[MACE-MPA-0+D3(BJ) (machine-learned potential)] Zr2TiSn2Se10 (P3m1, No. 156), neutral Zr(Sn) (site 1 of 2), 45 atoms per supercell, pure elements as reference: defect formation energy = -2.30 eV
[r2SCAN] Ti5In11 (P4mm, No. 99), Ge(In) (site 6 of 7), 1 of 22 replaced: cell parameter a = 4.240 Å, c = 18.03 Å, average distance from the dopant site to its 12 nearest neighbors = 2.995 Å, ΔV_atom/V_atom = -0.958 %
[rev-vdW-DF2] Ca2Rh3Pt (R-3m, No. 166): density of states N(E) averaged over approximately EF ± 0.4 eV = 0.860 states/eV per atom
[HSE06] Hf7NbRh2Zn2 (P4mm), middle pair (remark: doubtful: it includes the strain energy of another functional's geometry): pair binding energy (negative = bound) = 0.016 eV
[DD-r²SCANH] perovskite BaSnO3, S(O), S doping level: 16.7%: calculated maximum gap around the Fermi energy = 2.107 eV, calculated HOMO-LUMO gap = 2.107 eV; vs experiment: undoped BaSnO3 (cubic perovskite, Pm-3m): band gap 3.0 eV (indirect, approximate)
[r2SCAN] Sn8GeSi7 (P-4), neutral Sn vacancy (site 1 of 4), 32-atom cell: average nearest-neighbor outward relaxation at the defect site = 0.081 Å, displacement d_max of the most displaced host atom = 0.118 Å
[r2SCAN] HfWSi (Pnma), C substituting for Si, 1 in 8: cell parameter a = 6.828 Å, unit-cell parameter b = 3.481 Å, c = 8.089 Å, average distance from the dopant site to its 9 nearest neighbors = 2.570 Å, ΔV_atom/V_atom = -2.430 %
[PET-OMat-S (machine-learned potential)] TaRh8(100) slab (I4/mmm, No. 139), 8.1 Å thick: surface energy σ = 2.36 J/m2
[WC] CaH4O2BrCl (Cm): mean atomic volume = 17.5 Å^3/atom
[PBEsol] Hf4Zr8Ag3Au (I4/mmm, No. 139): density of states N(E) averaged over approximately EF ± 0.4 eV = 0.832 states/eV per atom, ΔH_mix relative to HfZr2Ag (P4/mmm) and HfZr2Au (P4/mmm) = -1.211 meV per atom
[PBEsol] Mg12In3Bi (P4/mmm, No. 123), neutral Bi(Mg) (site 5 of 5), 32 atoms per supercell, pure elements as reference: defect formation energy = 0.10 eV
[HSE12] Ta6CoC3S6 (C2/m, No. 12): highest spin magnetic moment among all atomic sites = 1.910 μ_B
[LDA] Bi2Si2O7 (C2/m, No. 12), Ge(Si), 1 of 6 replaced (remark: doubtful: it includes the strain energy of another functional's geometry): substitutional energy = 3.86 eV
[HSE06] AgBi2O3F(010) slab (P21/m, No. 11), 3.5 Å thick: ionisation energy = 5.94 eV
[r²SCAN+SOC] YbCu4Al8 (Immm), neutral Cu-on-Al antisite (10-fold site), 26-atom cell, from the pure elements (remark: doubtful: it includes the strain energy of another functional's geometry): defect formation energy = -0.38 eV
[AM05] LaYRu2Zn (Cm), Hf substituting for Y, 1 in 6: density of states N(E) averaged over approximately EF ± 0.4 eV = 0.816 states/eV per atom
[r2SCAN] Rb2VCl4Br2 (I4/mmm, No. 139), Sr(Rb), 1 of 8 replaced: cell parameter a = 7.053 Å, c = 10.52 Å
[WC] Sc2Te3(010) slab (P21/m, No. 11), 6.1 Å thick (remark: doubtful: it includes the strain energy of another functional's geometry): surface energy σ = 0.71 J/m2
[r²SCAN+SOC] LuO2(010) slab (C2/m, No. 12), 5.3 Å thick: ionisation energy = 4.08 eV
[PET-MAD-S 1.6 (machine-learned potential)] Ta5RhPt4(110) slab (P4/mmm, No. 123), 7.9 Å thick: surface energy σ = 2.81 J/m2
[HSE12] MgCdSSe(11-20) slab (P3m1, No. 156), 4.2 Å thick: calculated direct gap Eg,dir = 4.045 eV
[r2SCAN] Ru4FeGa5(101) slab (P4/mmm, No. 123), 11.7 Å thick (remark: doubtful): work function φ = 4.06 eV
[r²SCAN+SOC] Hf2MoRu (P4/mmm), (110) surface, 6.8 Å film (remark: doubtful: it includes the strain energy of another functional's geometry): surface energy σ = 2.52 J/m2
[r2SCAN] Sc4Zr5 (I4/mmm), (110) surface, 13.5 Å film: density of states N(E) averaged over approximately EF ± 0.2 eV = 1.416 states/eV per atom